Computed values

formula, space group, case, theory, remark, lattice parameter c [Å], mean dopant–neighbour distance over the 16 closest atoms [Å], relative change in mean atomic volume [%]
Bi2K, I41/amd, "Sr_{K} defect, under +3.6% of biaxial strain in the (001) plane, 25% Sr", PBEsol, "doubtful: the k-mesh, or the interpolation on it, may be too coarse", 8.833, 3.953, -1.873